Computed values

Within DD-PBE0 on HSE06 geometries, the complex formed by a substitutional zinc impurity at the gallium site and a substitutional manganese impurity at the gallium site (Zn_Ga–Mn_Ga) in gallium mononitride (GaN) (charge +1, spin 1, about Cs symmetry, nucleus: Ga with 4 N at 1.90 to 2.04 Å, 3.22 Å from the atom with the most spin, mean of 2 alike) (remark: the isotropic part lacks core polarization) is found to have an isotropic hyperfine parameter a(⁶⁹Ga) of 23.0 MHz and a Ga-69 dipolar hyperfine constant A_dip (A∥ = A_iso + 2A_dip) of 1.85 MHz.